one Cu atom on a free-standing h-BN monolayer with a four-atom vacancy (one B atom plus its three nearest neighbors removed), where the adatom comes to rest by r2SCAN+rVV10 (remark: this method missed its lab check) -> atom-to-midplane distance of the sheet 0.00 Å